Simulation summary

| formula | symmetry | theory | average distance d_avg from P to the 6 nearest atoms [Å] |
|---|---|---|---|
| NbP2 | C2/m | DFT (PBEsol) | 2.599 |